Calculated properties

| Compound | Case | Theory | Remark | Eb = E_slab + E_atom − E_slab+atom [eV] |
|---|---|---|---|---|
| Mn_1 on monolayer MoS2 | unreacted with the surface | HSE06+D3(BJ)//r²SCAN+rVV10 | the same calculation in r2SCAN+rVV10 missed its lab check | 0.93 |
| Mg_1 on monolayer WSe2 | unreacted with the surface | rev-vdW-DF2 | the same calculation in r2SCAN+rVV10 missed its lab check | 0.26 |
| single W adatom on α-cristobalite SiO2(101) with 4.9 single silanols per nm² | unreacted with the surface | rev-vdW-DF2 | the same calculation in r2SCAN+rVV10 missed its lab check; rests on an intact structure that is metastable against reacting with the surface | 0.60 |
| a single Sn adatom on bare cubic TaN(100), distorted | unreacted with the surface | DFT-PBEsol | the same calculation in r2SCAN+rVV10 missed its lab check; the program warned about an electronic state; a soft, vacancy-free slab, unlike the real crystal | 3.59 |
| isolated Ru adatom on the bare InP(110) surface | including any reaction with the surface | HSE06+D3(BJ)//r²SCAN+rVV10 | the same calculation in r2SCAN+rVV10 missed its lab check; an atom lies within the surface; it reacts with the surface, and a lower structure may well be missing | 3.72 |
| single Cu adatom on 4H-SiC(0001), with one H on each top Si atom | unreacted with the surface | rev-vdW-DF2 | the same calculation in r2SCAN+rVV10 missed its lab check | 0.50 |
| isolated Al adatom on the bare TiN(100) surface | unreacted with the surface | r²SCAN+rVV10 | this method missed its lab check | 2.85 |
| single Mo adatom on monolayer h-BN | unreacted with the surface | rev-vdW-DF2 | the same calculation in r2SCAN+rVV10 missed its lab check | 0.26 |
| isolated Ru adatom on the bare AlN(10-10) surface | unreacted with the surface | DFT-PBEsol | the same calculation in r2SCAN+rVV10 missed its lab check | 4.00 |
| a single Ru adatom on Si(100)-(2×1), with one OH and one H on each dimer, and every OH on the same side of the row | including any reaction with the surface | HSE06+D3(BJ)//r²SCAN+rVV10 | the same calculation in r2SCAN+rVV10 missed its lab check; an atom lies within the surface; it reacts with the surface, and a lower structure may well be missing; the program warned about an electronic state | 4.43 |
| a single Pd adatom on Ru(0001), with a quarter layer of O in hcp hollows (2×2) | unreacted with the surface | r²SCAN+rVV10 | this method missed its lab check; the slab's magnetism may be an artefact | 3.69 |
| a single Cu adatom on monolayer 1T-HfS2 | unreacted with the surface | r²SCAN+rVV10 | this method missed its lab check | 2.92 |
| single Ru adatom on hydroxylated α-Al2O3(0001), with 15.3 bridging OH per nm² | unreacted with the surface | DFT-PBEsol | the same calculation in r2SCAN+rVV10 missed its lab check; rests on an intact structure that is metastable against reacting with the surface | 0.92 |
| isolated Rh adatom on W(110) | unreacted with the surface | r²SCAN+rVV10 | this method missed its lab check | 6.32 |
| single Cu adatom on Si0.5Ge0.5(100)-(2×1), with one H on each dimer atom | unreacted with the surface | DFT-PBEsol | the same calculation in r2SCAN+rVV10 missed its lab check; an atom lies within the surface | 2.40 |
| isolated Mo adatom on Ti(0001) | unreacted with the surface | DFT-PBEsol | the same calculation in r2SCAN+rVV10 missed its lab check; includes a change of the slab's own moment; the program warned about an electronic state; the slab's magnetism may be an artefact | 5.60 |